Within r²SCAN, Sc$_4$Rh$_2$Pt$_3$ (space group C2/m) is found to have a wavelength (dip in reflectance) of 440 nm and a reflectance (dip in reflectance) of 41 %.